| Formula | System | Theory | Remark | O 1s binding energy shift in the initial-state approximation, relative to the O mean in the pristine film [eV] | O 1s binding energy shift in the initial-state approximation, relative to the same atom without the defect [eV] |
|---|---|---|---|---|---|
| amorphous indium-gallium oxide (3:1 In:Ga) | O atom (bonded to 4 In; 3.18 Å from the defect) at interstitial H (charge -1; as a hydroxyl; nearest metals In at 2.4 Å, In at 2.6 Å, In at 2.8 Å, In at 2.8 Å and In at 3.5 Å) | DFT (r2SCAN) | not checked against measurements; a learned potential made the glass; it may ionize in a larger cell; metals trap two of the electrons, and in HSE06 such forms are almost never as stable as charge +1; includes a lasting rearrangement of the glass; without the cell's charged background, about 0.2 eV higher per unit of positive charge; with the core hole its sign may differ | 0.09 | -0.26 |
| amorphous In-Ga-Zn-O (In:Ga:Zn = 4:1:1) | O atom (bonded to 1 In, 1 Ga and 1 Zn; to 2 In, 1 Ga and 1 Zn without the defect; 2.86 Å from the defect) at an O vacancy (charge +2; the missing O was bonded to 2 In and 1 Ga; nearest metals In at 2.5 Å, Ga at 2.6 Å, In at 2.6 Å, In at 3.2 Å and In at 3.5 Å) | DFT (r2SCAN) | not checked against measurements; a learned potential made the glass; without the cell's charged background, about 0.2 eV higher per unit of positive charge; with the core hole its sign may differ | -0.01 | -0.09 |
| amorphous gallium-zinc oxide (2:1 Ga:Zn) | O atom (bonded to 2 Ga and 1 Zn; 2.65 Å from the defect) at an O vacancy (charge +2; the missing O was bonded to 2 Ga and 2 Zn; nearest metals Ga at 2.2 Å, Zn at 2.4 Å, Ga at 2.4 Å, Zn at 2.7 Å and Zn at 2.8 Å) | DFT (r2SCAN) | not checked against measurements; a learned potential made the glass; without the cell's charged background, about 0.2 eV higher per unit of positive charge; with the core hole its sign may differ | 0.24 | 0.56 |
| amorphous In-Ga-Zn-O (In:Ga:Zn = 2:3:1) | O atom (bonded to 2 Ga and 1 Zn; 2.99 Å from the defect) at an O vacancy holding one H (charge +1; as H on metal; the missing O was bonded to 3 In; nearest metals In at 2.0 Å, In at 2.1 Å, In at 2.4 Å, Ga at 3.1 Å and Zn at 3.3 Å) | DFT (r2SCAN) | not checked against measurements; a learned potential made the glass; without the cell's charged background, about 0.2 eV higher per unit of positive charge; with the core hole its sign may differ | -0.52 | -0.01 |
| amorphous In-Ga oxide (In:Ga = 1:1) | O atom (bonded to 1 In and 2 Ga; 2.66 Å from the defect) at an O vacancy holding one H (charge +1; as H on metal; the missing O was bonded to 2 In and 2 Ga; nearest metals Ga at 1.6 Å, In at 2.2 Å, In at 2.3 Å, Ga at 2.6 Å and Ga at 3.6 Å) | DFT (r2SCAN) | not checked against measurements; a learned potential made the glass; without the cell's charged background, about 0.2 eV higher per unit of positive charge; with the core hole its sign may differ | 0.02 | -0.09 |
| amorphous In-Ga-Zn-O (In:Ga:Zn = 3:2:1) | O atom (bonded to 4 In; 3.63 Å from the defect) at an O vacancy (charge 0; the missing O was bonded to 3 In and 1 Zn; nearest metals In at 1.9 Å, Zn at 1.9 Å, In at 2.1 Å, In at 3.2 Å and Zn at 3.5 Å) | DFT (r2SCAN) | not checked against measurements; a learned potential made the glass; it may ionize in a larger cell; with the core hole its sign may differ | 0.51 | 0.04 |
| amorphous In-Zn oxide (In:Zn = 5:1) | O atom (bonded to 3 In and 1 Zn; 3.41 Å from the defect) at an O vacancy holding two H (charge 0; as two H on metals; the missing O was bonded to 3 In; nearest metals In at 2.0 Å, In at 2.1 Å, In at 2.2 Å, In at 3.3 Å and Zn at 3.3 Å) | DFT (r2SCAN) | not checked against measurements; a learned potential made the glass; with the core hole its sign may differ | 0.13 | 0.09 |
| amorphous gallium-zinc oxide (1:1 Ga:Zn) | O atom (bonded to 1 Ga and 2 Zn; 3.70 Å from the defect) at an O vacancy holding one H (charge -1; as H on metal; the missing O was bonded to 2 Ga and 1 Zn; nearest metals Ga at 1.4 Å, Ga at 2.0 Å, Zn at 2.0 Å, Ga at 3.3 Å and Ga at 3.5 Å) | DFT (r2SCAN) | not checked against measurements; a learned potential made the glass; metals trap two of the electrons; includes a lasting rearrangement of the glass; without the cell's charged background, about 0.2 eV higher per unit of positive charge; with the core hole its sign may differ | -0.75 | -0.05 |
| amorphous In-Ga-Zn-O (In:Ga:Zn = 2:1:1) | O atom (bonded to 1 In, 1 Ga and 1 Zn; 3.65 Å from the defect) at interstitial H (charge +1; as a hydroxyl; nearest metals Ga at 2.4 Å, Ga at 2.6 Å, Ga at 2.8 Å, In at 3.1 Å and Zn at 3.1 Å) | DFT (r2SCAN) | not checked against measurements; a learned potential made the glass; without the cell's charged background, about 0.2 eV higher per unit of positive charge; with the core hole its sign may differ | -0.08 | -0.04 |
| amorphous In-Zn oxide (In:Zn = 1:3) | O atom (bonded to 2 In and 2 Zn; 3.84 Å from the defect) at interstitial H (charge -1; as a hydroxyl; nearest metals Zn at 2.2 Å, Zn at 2.4 Å, Zn at 2.5 Å, Zn at 2.5 Å and Zn at 2.6 Å) | DFT (r2SCAN) | not checked against measurements; a learned potential made the glass; it may ionize in a larger cell; metals trap two of the electrons, and in HSE06 such forms are almost never as stable as charge +1; without the cell's charged background, about 0.2 eV higher per unit of positive charge; with the core hole its sign may differ | 0.31 | 0.07 |
| amorphous indium-zinc oxide (2:1 In:Zn) | O atom (bonded to 2 In and 2 Zn; 3.50 Å from the defect) at interstitial H (charge -1; as H on metal; nearest metals Zn at 1.6 Å, Zn at 1.7 Å, In at 2.9 Å, In at 3.3 Å and Zn at 3.6 Å) | DFT (r2SCAN) | not checked against measurements; a learned potential made the glass; usually not the lowest form at this charge; includes a lasting rearrangement of the glass; without the cell's charged background, about 0.2 eV higher per unit of positive charge; with the core hole its sign may differ | 0.04 | -0.17 |
| amorphous gallium-zinc oxide (5:1 Ga:Zn) | O atom (of a hydroxyl; neighbours Ga at 2.02 Å (which has 5 O), Ga at 2.04 Å (5 O); H at 0.967 Å; 0.97 Å from the defect) at interstitial H (charge -1; as a hydroxyl; nearest metals Ga at 2.4 Å, Ga at 2.5 Å, Ga at 2.9 Å, Ga at 3.0 Å and Ga at 3.2 Å) | DFT (r2SCAN) | not checked against measurements; a learned potential made the glass; metals trap two of the electrons; includes a lasting rearrangement of the glass; without the cell's charged background, about 0.2 eV higher per unit of positive charge; with the core hole its sign may differ | -0.19 | -0.80 |
| Ga2O3 with an amorphous structure | O atom (bonded to 3 Ga; 2.95 Å from the defect) at an O vacancy holding two H (charge +2; as one H on metal and a hydroxyl; the missing O was bonded to 3 Ga; nearest metals Ga at 1.8 Å, Ga at 1.8 Å, Ga at 2.3 Å, Ga at 2.9 Å and Ga at 3.3 Å) | DFT (r2SCAN) | not checked against measurements; a learned potential made the glass; without the cell's charged background, about 0.2 eV higher per unit of positive charge; with the core hole its sign may differ | -0.29 | 0.66 |
| amorphous In-Ga-Zn-O (In:Ga:Zn = 2:1:3) | O atom (neighbours Ga at 1.86 Å (which has 4 O), Zn at 1.89 Å (4 O), Zn at 2.02 Å (4 O); 3.76 Å from the defect) at an O vacancy holding one H (charge -1; as H on metal; the missing O was bonded to 2 In and 1 Ga; nearest metals Ga at 2.0 Å, In at 2.4 Å, In at 2.4 Å, Zn at 3.1 Å and Ga at 3.1 Å) | DFT (r2SCAN) | not checked against measurements; a learned potential made the glass; it may ionize in a larger cell; metals trap two of the electrons, and in HSE06 such forms are almost never as stable as charge +1; includes a lasting rearrangement of the glass; without the cell's charged background, about 0.2 eV higher per unit of positive charge; with the core hole its sign may differ | -0.12 | -0.66 |
| amorphous indium-gallium oxide (1:2 In:Ga) | O atom (bonded to 1 In and 2 Ga; to 2 In and 2 Ga without the defect; 3.63 Å from the defect) at an O vacancy holding one H (charge -1; as H on metal; the missing O was bonded to 1 In and 3 Ga; nearest metals Ga at 1.7 Å, Ga at 1.9 Å, Ga at 2.2 Å, In at 2.5 Å and Ga at 3.4 Å) | DFT (r2SCAN) | not checked against measurements; a learned potential made the glass; it may ionize in a larger cell; metals trap two of the electrons, and in HSE06 such forms are almost never as stable as charge +1; without the cell's charged background, about 0.2 eV higher per unit of positive charge; with the core hole its sign may differ | -0.37 | -0.58 |
| amorphous gallium-zinc oxide (1:2 Ga:Zn) | O atom (bonded to 1 Ga and 2 Zn; 3.03 Å from the defect) at an O vacancy holding two H (charge 0; as two H on metals; the missing O was bonded to 1 Ga and 3 Zn; nearest metals Zn at 2.0 Å, Ga at 2.2 Å, Zn at 2.3 Å, Zn at 2.3 Å and Ga at 3.3 Å) | DFT (r2SCAN) | not checked against measurements; a learned potential made the glass; with the core hole its sign may differ | -0.12 | 0.29 |
| amorphous indium-gallium oxide (1:5 In:Ga) | O atom (neighbours Ga at 1.85 Å (which has 4 O), Ga at 1.90 Å (4 O), Ga at 1.92 Å (5 O); 3.09 Å from the defect) at an O vacancy holding one H (charge -1; as H on metal; the missing O was bonded to 3 Ga; nearest metals Ga at 1.8 Å, Ga at 1.8 Å, Ga at 2.6 Å, Ga at 3.4 Å and Ga at 3.5 Å) | DFT (r2SCAN) | not checked against measurements; a learned potential made the glass; metals trap two of the electrons, and in HSE06 such forms are almost never as stable as charge +1; includes a lasting rearrangement of the glass; without the cell's charged background, about 0.2 eV higher per unit of positive charge; with the core hole its sign may differ | -0.20 | -0.75 |
| amorphous In-Ga-Zn-O (In:Ga:Zn = 3:1:1) | O atom (bonded to 2 In, 1 Ga and 1 Zn; 3.95 Å from the defect) at an O vacancy (charge 0; the missing O was bonded to 2 In and 1 Ga; nearest metals In at 1.6 Å, Ga at 1.7 Å, In at 2.2 Å, In at 3.1 Å and Zn at 3.5 Å) | DFT (r2SCAN) | not checked against measurements; a learned potential made the glass; with the core hole its sign may differ | 0.49 | 0.07 |
| amorphous indium-gallium oxide (2:1 In:Ga) | O atom (bonded to 2 In and 1 Ga; 3.44 Å from the defect) at an O vacancy holding one H (charge +1; as H on metal; the missing O was bonded to 4 In; nearest metals In at 2.2 Å, In at 2.2 Å, In at 2.5 Å, In at 2.6 Å and Ga at 3.6 Å) | DFT (r2SCAN) | not checked against measurements; a learned potential made the glass; without the cell's charged background, about 0.2 eV higher per unit of positive charge; with the core hole its sign may differ | -0.06 | 0.04 |
| amorphous InGaZnO4 of low density (5.53 g/cm³) | O atom (bonded to 1 In, 1 Ga and 2 Zn; 2.70 Å from the defect) at an O vacancy holding one H (charge -1; as H on metal; the missing O was bonded to 3 In and 1 Zn; nearest metals Zn at 2.1 Å, In at 2.3 Å, In at 2.5 Å, In at 2.5 Å and In at 2.8 Å) | DFT (r2SCAN) | not checked against measurements; a learned potential made the glass; it may ionize in a larger cell; metals trap two of the electrons, and in HSE06 such forms are almost never as stable as charge +1; without the cell's charged background, about 0.2 eV higher per unit of positive charge; with the core hole its sign may differ | 0.35 | -0.23 |
| amorphous indium-zinc oxide (1:2 In:Zn) | O atom (bonded to 3 In and 1 Zn; 3.52 Å from the defect) at interstitial H (charge -1; as a hydroxyl; nearest metals In at 2.4 Å, Zn at 2.5 Å, Zn at 2.5 Å, In at 2.6 Å and Zn at 3.4 Å) | DFT (r2SCAN) | not checked against measurements; a learned potential made the glass; it may ionize in a larger cell; metals trap two of the electrons, and in HSE06 such forms are almost never as stable as charge +1; without the cell's charged background, about 0.2 eV higher per unit of positive charge; with the core hole its sign may differ | -0.39 | -0.58 |
| amorphous In-Ga-Zn oxide (In:Ga:Zn = 1:4:1) | O atom (bonded to 3 Ga; 3.12 Å from the defect) at an O vacancy (charge 0; the missing O was bonded to 1 In and 3 Ga; nearest metals Ga at 1.5 Å, Ga at 2.0 Å, Ga at 2.4 Å, In at 2.5 Å and Ga at 3.2 Å) | DFT (r2SCAN) | not checked against measurements; a learned potential made the glass; with the core hole its sign may differ | -0.02 | 0.07 |
| amorphous In-Ga-Zn oxide (In:Ga:Zn = 1:2:1) | O atom (bonded to 3 In and 1 Ga; 2.59 Å from the defect) at an O vacancy with one H 3.9 Å away (charge -1; as H on metal; the missing O was bonded to 1 In, 2 Ga and 1 Zn; the metals nearest to the vacant site are Ga at 1.8 Å, In at 2.0 Å, In at 2.2 Å, Zn at 2.5 Å and In at 3.2 Å) | DFT (r2SCAN) | not checked against measurements; a learned potential made the glass; the structure isn't a minimum in HSE06; metals trap two of the electrons, and in HSE06 such forms are almost never as stable as charge +1; without the cell's charged background, about 0.2 eV higher per unit of positive charge; with the core hole its sign may differ | 0.77 | 0.01 |
| amorphous In-Ga-Zn-O (In:Ga:Zn = 3:1:2) | O atom (bonded to 3 In and 1 Zn; 3.24 Å from the defect) at interstitial H (charge +1; as a hydroxyl; nearest metals Zn at 2.4 Å, In at 2.5 Å, Zn at 2.7 Å, In at 2.8 Å and Ga at 2.8 Å) | DFT (r2SCAN) | not checked against measurements; a learned potential made the glass; without the cell's charged background, about 0.2 eV higher per unit of positive charge; with the core hole its sign may differ | 0.35 | 0.30 |
| amorphous indium-zinc oxide (1:1 In:Zn) | O atom (bonded to 2 In and 1 Zn; 3.48 Å from the defect) at an O vacancy (charge 0; the missing O was bonded to 1 In and 3 Zn; nearest metals In at 1.5 Å, Zn at 1.9 Å, Zn at 2.2 Å, Zn at 2.9 Å and Zn at 3.3 Å) | DFT (r2SCAN) | not checked against measurements; a learned potential made the glass; with the core hole its sign may differ | -0.49 | 0.15 |
| amorphous In-Ga-Zn-O (In:Ga:Zn = 1:3:6) | O atom (bonded to 1 Ga and 3 Zn; 2.59 Å from the defect) at an O vacancy holding one H (charge -1; as H on metal; the missing O was bonded to 1 In, 1 Ga and 2 Zn; nearest metals Zn at 1.9 Å, Zn at 2.0 Å, Ga at 2.0 Å, In at 2.2 Å and Zn at 2.8 Å) | DFT (r2SCAN) | not checked against measurements; a learned potential made the glass; it may ionize in a larger cell; metals trap two of the electrons, and in HSE06 such forms are almost never as stable as charge +1; without the cell's charged background, about 0.2 eV higher per unit of positive charge; with the core hole its sign may differ | 0.07 | 0.18 |
| amorphous In-Ga-Zn-O (In:Ga:Zn = 1:3:2) | O atom (bonded to 2 Ga and 1 Zn; 3.86 Å from the defect) at an O vacancy with one H 2.5 Å away (charge -1; as H on metal; the missing O was bonded to 2 In, 1 Ga and 1 Zn; the metals nearest to the vacant site are In at 1.8 Å, In at 1.9 Å, Ga at 2.3 Å, Zn at 2.5 Å and Zn at 3.7 Å) | DFT (r2SCAN) | not checked against measurements; a learned potential made the glass; metals trap two of the electrons, and in HSE06 such forms are almost never as stable as charge +1; without the cell's charged background, about 0.2 eV higher per unit of positive charge; with the core hole its sign may differ | -0.34 | 0.01 |
| amorphous gallium-zinc oxide (1:5 Ga:Zn) | O atom (bonded to 4 Zn; 2.83 Å from the defect) at interstitial H (charge -1; as H on metal; nearest metals Zn at 1.6 Å, Zn at 1.8 Å, Zn at 3.0 Å, Zn at 3.0 Å and Zn at 3.2 Å) | DFT (r2SCAN) | not checked against measurements; a learned potential made the glass; usually not the lowest form at this charge; without the cell's charged background, about 0.2 eV higher per unit of positive charge; with the core hole its sign may differ | 0.15 | -0.27 |
| amorphous indium-zinc oxide (1:5 In:Zn) | O atom (bonded to 2 In and 2 Zn; 3.78 Å from the defect) at two interstitial H from a split H2 (charge 0; as one H on metal and a hydroxyl; the metals nearest to either H are Zn at 1.6 Å, Zn at 2.4 Å, Zn at 2.5 Å, In at 2.6 Å and In at 2.7 Å) | DFT (r2SCAN) | not checked against measurements; a learned potential made the glass; includes a lasting rearrangement of the glass; with the core hole its sign may differ | 0.33 | 0.08 |
| amorphous In-Ga-Zn-O (In:Ga:Zn = 4:2:3) | O atom (bonded to 1 In and 3 Zn; 3.74 Å from the defect) at an O vacancy with one H 3.7 Å away (charge -1; as H on metal; the missing O was bonded to 1 In, 1 Ga and 2 Zn; the metals nearest to the vacant site are Zn at 1.6 Å, In at 2.0 Å, In at 2.2 Å, Zn at 2.3 Å and Ga at 3.0 Å) | DFT (r2SCAN) | not checked against measurements; a learned potential made the glass; it may ionize in a larger cell; metals trap two of the electrons, and in HSE06 such forms are almost never as stable as charge +1; without the cell's charged background, about 0.2 eV higher per unit of positive charge; with the core hole its sign may differ | -0.42 | -0.02 |
| In2O3 with an amorphous structure | O atom (bonded to 4 In; 3.89 Å from the defect) at an O vacancy holding one H (charge +1; as H on metal; the missing O was bonded to 4 In; nearest metals In at 1.9 Å, In at 2.2 Å, In at 2.2 Å, In at 2.7 Å and In at 3.4 Å) | DFT (r2SCAN) | not checked against measurements; a learned potential made the glass; without the cell's charged background, about 0.2 eV higher per unit of positive charge; with the core hole its sign may differ | -0.28 | -0.03 |
| amorphous In-Ga-Zn-O (In:Ga:Zn = 10:1:1) | O atom (bonded to 2 In and 1 Ga; 3.86 Å from the defect) at an O vacancy holding one H (charge -1; as H on metal; the missing O was bonded to 4 In; nearest metals In at 1.7 Å, In at 1.9 Å, In at 2.6 Å, In at 2.6 Å and In at 4.0 Å) | DFT (r2SCAN) | not checked against measurements; a learned potential made the glass; it may ionize in a larger cell; metals trap two of the electrons, and in HSE06 such forms are almost never as stable as charge +1; without the cell's charged background, about 0.2 eV higher per unit of positive charge; with the core hole its sign may differ | -0.19 | -0.14 |